Calculated properties

At the DFT (r2SCAN) level, Cu3Ta7O19 in P63/m shows a pressure coefficient of the highest-frequency mode of 4.8 cm-1/GPa, a Grueneisen coefficient of the highest-lying vibrational mode of 1.04, a minimum mode Grüneisen parameter γ_min (ω ≥ 50 cm-1) of -1.87 and a B of 215 GPa. According to r2SCAN+U, BaYb2NiO5 in Immm has a pressure coefficient of the highest-frequency mode of 8.3 cm-1/GPa, a Grueneisen coefficient of the highest-lying vibrational mode of 1.57, a minimum mode Grüneisen parameter γ_min (ω ≥ 50 cm-1) of 0.63 and a B of 149 GPa. At the DFT (r2SCAN) level, Sc6RhTe2 in P-62m (remark: In frozen waves, with the same functional and other k-points, the mode nearest to the one at 32 cm⁻¹ lies at 27i, so that frequency is doubtful) shows a pressure coefficient of the highest-frequency mode of 4.0 cm-1/GPa, a Grueneisen coefficient of the highest-lying vibrational mode of 1.21, a minimum mode Grüneisen parameter γ_min (ω ≥ 50 cm-1) of 1.0 and a B of 77 GPa. At the DFT (r2SCAN) level, FeB-type HfSi in Pnma shows a pressure coefficient of the highest-frequency mode of 5.0 cm-1/GPa, a Grueneisen coefficient of the highest-lying vibrational mode of 1.92, a minimum mode Grüneisen parameter γ_min (ω ≥ 50 cm-1) of 1.1 and a B of 159 GPa. At the DFT (r2SCAN) level, orthorhombic perovskite BaHfS₃ shows a pressure coefficient of the highest-frequency mode of 6.8 cm-1/GPa, a Grueneisen coefficient of the highest-lying vibrational mode of 1.26, a minimum mode Grüneisen parameter γ_min (ω ≥ 50 cm-1) of 0.7 and a B of 80 GPa. At the r2SCAN+rVV10 level, CuPt-ordered In2AsP in R3m shows a pressure coefficient of the highest-frequency mode of 6.1 cm-1/GPa, a Grueneisen coefficient of the highest-lying vibrational mode of 1.29, a minimum mode Grüneisen parameter γ_min (ω ≥ 50 cm-1) of 0.8 and a B of 65 GPa. At the DFT (r2SCAN) level, monoclinic SrIrO₄ in C2/c shows a pressure coefficient of the highest-frequency mode of 1.9 cm-1/GPa, a Grueneisen coefficient of the highest-lying vibrational mode of 0.17, a minimum mode Grüneisen parameter γ_min (ω ≥ 50 cm-1) of -1.0 and a B of 68 GPa. According to r2SCAN+U, tetragonal SrV₄O₉ in P4/n has a pressure coefficient of the highest-frequency mode of -2.1 cm-1/GPa, a Grueneisen coefficient of the highest-lying vibrational mode of -0.07, a minimum mode Grüneisen parameter γ_min (ω ≥ 50 cm-1) of -0.1 and a B of 36 GPa.